- the 180° domain wall on (010) in polar orthorhombic (Pca21) Hf0.875Zr0.125O2, with the tetragonal pattern kept and the polar layers in register, one random arrangement of 216 sites: r²SCAN+rVV10 (remark: not checked against measurements) DW energy 408 mJ/m², mean barrier for the wall to move one step, held flat (with oxygen staying in its cation tetrahedron) 70 mJ/m²
- (11-20) 180° domain boundary of R3c LiTaO3, the Y wall, at +1% biaxial strain across the polar axis: r²SCAN (remark: not checked against measurements) DW energy 77.5 mJ/m², domain-wall sideways-motion barrier per unit area (entire wall advancing one step) 19.8 mJ/m², polarisation change across the domain wall 117.7 μC/cm2
- the 180° domain wall on (21-30) in wurtzite Al0.417Ga0.583N, an IDB* with a kink every 2½ cells, whose step moves those kinks, one random arrangement of 216 sites: r²SCAN on r²SCAN+rVV10 geometries (remark: not checked against measurements) DW energy 350 mJ/m²
- the 180° domain wall on (010) in polar orthorhombic (Pca21) ZrO2, with the tetragonal pattern kept and the polar layers shifted by half a cell, strained across the polar axis by +1.5% along a and 0% along b: LDA on r²SCAN+rVV10 geometries (remark: not checked against measurements) DW energy 305.2 mJ/m², Eb for whole-wall migration by one step, oxygen staying within its cation tetrahedron 78.6 mJ/m²
- (010) 180° DW in polar Pca21-phase Hf0.5Zr0.5O2, with the tetragonal pattern reversed and the polar layers in register, which is locally Pbca, cations ordered in planes that alternate along c, at -3% biaxial strain across the polar axis: r²SCAN+rVV10 (remark: not checked against measurements) DW energy -90.6 mJ/m², Eb for moving the whole wall by one step via oxygen crossing the cation plane 163.9 mJ/m², field that removes the barrier for the whole wall to move at 0 K (with oxygen crossing the cation plane) 12 MV/cm, polarization jump across the wall, with O passing through the cation plane 130.0 μC/cm2, expansion normal to the domain wall -4 pm
- 180° domain wall on the (11-20) plane in wurtzite MgTe, the armchair inversion boundary: LDA on r²SCAN+rVV10 geometries (remark: not checked against measurements) DW energy 84.5 mJ/m², domain-wall sideways-motion barrier per unit area (entire wall advancing one step) 83.6 mJ/m²
- 180° domain wall on the (10-10) plane in wurtzite BeO, the zigzag inversion boundary IDB*: HSE06 on r²SCAN+rVV10 geometries (remark: not checked against measurements) DW energy 207.4 mJ/m², domain-wall sideways-motion barrier per unit area (entire wall advancing one step) 508.9 mJ/m²
- 180° domain wall on the (21-30) plane in wurtzite Al0.667Sc0.333N, an IDB* with a kink every 2½ cells, whose step moves those kinks, one random arrangement of 216 sites: PBEsol on r²SCAN+rVV10 geometries (remark: not checked against measurements) DW energy 194 mJ/m²
- 180° domain wall on the (10-10) plane in wurtzite Ga0.833B0.167N, the zigzag inversion boundary IDB*, one random arrangement of 216 sites: r²SCAN on r²SCAN+rVV10 geometries (remark: not checked against measurements) DW energy 334 mJ/m², average barrier to domain-wall displacement by one step with the wall constrained to stay planar 542 mJ/m²
- 180° domain wall on the (21-30) plane in wurtzite Al0.796Sc0.204N, an IDB* with a kink every 2½ cells, whose step moves those kinks, one random arrangement of 216 sites: r²SCAN+rVV10 (remark: not checked against measurements) DW energy 230 mJ/m²
- 180° domain wall on the (21-30) plane in wurtzite ZnSe, an IDB* with a kink every 2½ cells, whose step moves those kinks, at +3% biaxial strain across the polar axis: r²SCAN+rVV10 (remark: not checked against measurements) DW energy 130.8 mJ/m², domain-wall sideways-motion barrier per unit area (entire wall advancing one step) 70.1 mJ/m², activationless field for motion of the whole domain wall at 0 K 20 MV/cm, polarisation change across the domain wall 109.5 μC/cm2
- 180° domain wall on the (10-10) plane in wurtzite BN, the zigzag inversion boundary IDB*, at +4% biaxial strain across the polar axis: r²SCAN (remark: not checked against measurements) DW energy 677.2 mJ/m², domain-wall sideways-motion barrier per unit area (entire wall advancing one step) 1563.5 mJ/m², polarisation change across the domain wall 402.9 μC/cm2
- 180° domain wall on the (31-40) plane in wurtzite InN, an IDB* with a kink every 3½ cells, whose step moves those kinks, at +4% biaxial strain across the polar axis: HSE06 on r²SCAN+rVV10 geometries (remark: not checked against measurements) DW energy 174.9 mJ/m², domain-wall sideways-motion barrier per unit area (entire wall advancing one step) 63.3 mJ/m²
- 180° domain wall on the (110) plane in tetragonal BaTiO3, with a and b clamped to SrTiO3: GGA-PBEsol (remark: not checked against measurements) DW energy 19.5 mJ/m², domain-wall sideways-motion barrier per unit area (entire wall advancing one step) 39.3 mJ/m², polarisation change across the domain wall 83.7 μC/cm2
- 180° domain wall on the (10-10) plane in wurtzite SiC, the zigzag inversion boundary IDB*: HSE06 on r²SCAN+rVV10 geometries (remark: not checked against measurements) DW energy 483.8 mJ/m², domain-wall sideways-motion barrier per unit area (entire wall advancing one step) 1018.4 mJ/m²
- 180° domain wall on the (10-10) plane in wurtzite Al0.750Mg0.167Ta0.083N, the zigzag inversion boundary IDB*, one random arrangement of 216 sites: r²SCAN on r²SCAN+rVV10 geometries (remark: not checked against measurements) DW energy 180 mJ/m², average barrier to domain-wall displacement by one step with the wall constrained to stay planar 329 mJ/m²
- the 180° domain wall on (10-10) in wurtzite Al0.750Y0.250N, the zigzag inversion boundary IDB*, one random arrangement of 216 sites: HSE06 on r²SCAN+rVV10 geometries (remark: not checked against measurements) DW energy 101 mJ/m², average barrier to domain-wall displacement by one step with the wall constrained to stay planar 406 mJ/m²
- the 180° domain wall on (100) in tetragonal PbTi0.583Zr0.417O3, one random arrangement of 180 sites: r²SCAN on r²SCAN+rVV10 geometries (remark: not checked against measurements) DW energy 142 mJ/m²
- 180° domain wall on the (10-10) plane in wurtzite Zn0.750Be0.250O, the zigzag inversion boundary IDB*, one random arrangement of 216 sites: LDA on r²SCAN+rVV10 geometries (remark: not checked against measurements) DW energy 192 mJ/m², average barrier to domain-wall displacement by one step with the wall constrained to stay planar 311 mJ/m²
- 180° domain wall on the (21-30) plane in wurtzite CdSe, an IDB* with a kink every 2½ cells, whose step moves those kinks: r²SCAN+rVV10 (remark: not checked against measurements) DW energy 122.7 mJ/m², domain-wall sideways-motion barrier per unit area (entire wall advancing one step) 60.6 mJ/m², activationless field for motion of the whole domain wall at 0 K 18 MV/cm, polarisation change across the domain wall 98.0 μC/cm2
- (010) 180° DW in polar Pca21-phase HfO2, with the tetragonal pattern reversed and the polar layers in register, which is locally Pbca, strained across the polar axis by -1.5% along a and 0% along b: GGA-PBEsol (remark: not checked against measurements) DW energy -42.1 mJ/m², Eb for moving the whole wall by one step via oxygen crossing the cation plane 238.1 mJ/m², polarization jump across the wall, with O passing through the cation plane 134.9 μC/cm2
- 180° domain wall on the (10-10) plane in wurtzite Ga0.750Y0.250N, the zigzag inversion boundary IDB*, one random arrangement of 216 sites: r²SCAN+rVV10 (remark: not checked against measurements) DW energy 172 mJ/m², average barrier to domain-wall displacement by one step with the wall constrained to stay planar 383 mJ/m²
- 180° domain wall on the (11-20) plane in wurtzite Al0.333Ga0.667N, the armchair inversion boundary, one random arrangement of 240 sites: LDA on r²SCAN+rVV10 geometries (remark: not checked against measurements) DW energy 367 mJ/m², average barrier to domain-wall displacement by one step with the wall constrained to stay planar 336 mJ/m²
- 180° domain wall on the (10-10) plane in wurtzite Ga0.917In0.083N, the zigzag inversion boundary IDB*, one random arrangement of 216 sites: PBEsol on r²SCAN+rVV10 geometries (remark: not checked against measurements) DW energy 296 mJ/m², average barrier to domain-wall displacement by one step with the wall constrained to stay planar 546 mJ/m²